Formula; Space group; Case; Method; Remark; Surface energy [J/m2]; experiment
cubic Cd(111) surface; Fm-3m; film 17.7 angstroms in thickness; PET-OMat-S (machine-learned potential); -; 0.32; Cd (phase not stated): mean surface energy = 0.675 J/m² (563 to 573 K)
monoclinic SnBaS2(010) surface; P2_1/c; film 12.0 angstroms in thickness; DFT (PBE); doubtful: it includes the strain energy of another functional's geometry; 0.17; -